[r²SCAN] Mg2PtGe [P63/mmc]: nearest neighbours (Pt–Ge) = 2.53 Å, nearest neighbours (Mg–Pt) = 2.82 Å